First-principles data

Within GFN1-xTB (tight binding), ordered In$_{0.2}$Al$_{0.4}$Ga$_{0.4}$P$_{0.6}$As$_{0.4}$ in Cm, no. 8 is found to have a mean atomic volume of 22.7 Å3/atom.
$\mathrm{Au_{Sn}}^{0}$ (site 3 of 3) in Ni$_2$Au$_3$CuSn$_6$ in P$\bar{3}$m1, no. 164 (36-atom host supercell, chemical potentials taken from the elemental phases) was studied in r²SCAN+rVV10+SOC (remark: doubtful: it includes the strain energy of another functional's geometry), where its E$_f$ equals 0.92 eV.